First-principles data

At the r2SCAN level, TaWMoIr [F-43m] (remark: doubtful: it includes the strain energy of another functional's geometry) shows a formation energy of -0.09 eV/atom.